Formula  Space group  Case  Method  d_Sn–Si (4 nearest Si) [Å]  Stretching force constant between tin and each of its 4 nearest silicon atoms [eV/Å²]
3C-SiC  F-43m  Sn on C's site, neutral  r²SCAN  2.28  17.8